Computed values

SnMoBa₂As₄ (P2₁) by r2SCAN -> volumetric mass density 5.66 g/cc, cohesive energy per atom 3.70 eV atom⁻¹, DOS at EF 0.404 per eV per atom
titanyl nitrate (P3̄) by r²SCAN+rVV10 -> magnetic moment 0.0 μ_B/atom
Pb2HfReO6 (C2/m), (010) surface by r2SCAN (remark: perhaps lowered by a distortion) -> γ_surf 0.9 J/m²
V₂CrO₇ (I4̄m2), double counting: following, bands: r2scan, kelvin: 600 by r²SCAN+DMFT at 600 K, paramagnetic -> energy gap from paramagnetic DMFT 0.0 eV, DMFT persistent local moment 1.86 μB, instantaneous local moment from dynamical mean-field theory 2.33 μB